DFT results

Within r2SCAN, the (100) surface of V9Ir (C2/m) (6.0 Å film) (remark: doubtful) is found to have a work function φ of 4.07 eV.

Within N12, a (1 0 0)-oriented Hf$_2$ZrN surface (Cmmm, #65) (9.6 Å thin film) is found to have a work function φ of 3.77 eV.